Simulation summary

crystal & space group & system & theory & result & measured \\
\hline
SrZrCO & #156 & - & MACE-MPA-0 (machine-learned potential) & G$_{VRH}$ 23.40 GPa; isotropic Young's modulus in the Voigt–Reuss–Hill (VRH) scheme 64.82 GPa; C11 127.5 GPa; C12 72.21 GPa; C13 73.37 GPa; C33 154.6 GPa & - \\
ZrMnAuIn & P4mm & - & GGA-PBE & mean atomic volume 19.2 Å3/atom & - \\
NbRu & #187 & constrained to the MoRu lattice & DFT-LDA & density of states within about 0.2 eV of the Fermi energy 0.993 states/eV per atom; avg. Fermi velocity v$_{F}$ 4.794 10⁵ m/s & - \\
Sn$_{3}$CuO$_{4}$ & #99 & -1.6% equibiaxial strain in (100) & PBE+D3(BJ) & magnetic moment per atom 0.10 μ_B/atom & - \\
MgSnSb2 & Ima2 & - & GGA-PBE & mean atomic volume 27.6 Å3/atom & - \\
C15 ZrV$_{2}$ & #227 & - & GGA-PBE & E$_{f}$ 0.04 eV per atom & - \\
ScGa$_{2}$AlN$_{4}$ & #6 & uniaxial [010] strain of +2%, laterally clamped & revPBE & electron effective mass 0.26 m_e & - \\
SnSiO$_{4}$ & #65 & [001]–[010] shear strain: +6.75% & DFT-LDA & total (electronic + ionic) dielectric constant 13.1 & - \\
greenockite (cadmium monosulfide) & - & - & GGA-PBEsol & theoretical smallest direct gap 1.086 eV & band gap 2.4 eV (bulk) \\
Ba$_{2}$TiSnO$_{6}$ & #25 & -0.5% equibiaxial strain in (010) & GGA-PBE & strain energy 0.619 meV atom⁻¹; average in-plane stress (tensile positive) -1.200 GPa & - \\
ScZnAlO$_{4}$ & #160 & -3% biaxial (0001) strain at constant perpendicular cell length & GGA-PBEsol & strain energy 27.65 meV atom⁻¹; average in-plane stress (tensile positive) -14.73 GPa & - \\
tetragonal GeInGaSe4 & I-4m2 & at the lattice parameters of GeBiGaSe4 & GGA-PBE & density of states at the Fermi level 0.410 states/eV per atom & - \\